{"formula": "hexagonal Cr2CN", "sg": "P-6m2", "case": "(10-10)-plane biaxial strain: +2.4%, cell clamped out of plane", "xc": "DFT-PBE", "average DOS within approximately ±0.2 eV of the Fermi level [states/eV per atom]": 0.492}
{"formula": "InSn", "sg": "Pm-3m", "xc": "DFT-PBE", "average DOS within approximately ±0.2 eV of the Fermi level [states/eV per atom]": 0.549, "mean Fermi velocity ⟨vF⟩ [10⁵ m/s]": 12.62}
{"formula": "tetragonal ZrSnS4", "sg": "P-4m2", "xc": "DFT-PBE", "remark": "doubtful", "average DOS within approximately ±0.2 eV of the Fermi level [states/eV per atom]": 0.097}
{"formula": "cubic YH3", "case": "biaxially strained by -2.4% in the (001) plane", "xc": "DFT-PBE", "average DOS within approximately ±0.2 eV of the Fermi level [states/eV per atom]": 0.065}